First-principles data

Q: What does RPBE//r2SCAN+rVV10 give for the reaction O-H* + Si(OEt)4 + H2O → O-Si(OEt)3* + EtOH + H2O (first ligand exchange) on α-cristobalite SiO2(101) at a hydroxyl coverage of 4.9 nm⁻² (one OH per silanol Si) (simulation cell of area 1.63 nm²) (remark: not checked against measurements)?
A: The co-adsorption energy of both molecules before reaction, negative if bound is -0.20 eV, the ΔE from infinitely separated reactants to infinitely separated products is -0.13 eV, the overall reaction energy at the most favourable site found (isolated reactants → isolated products) is -0.07 eV, the E(adsorbed products before desorption) − E(separated reactants) is -0.46 eV and the desorption energy of the two gas-phase products is 0.32 eV.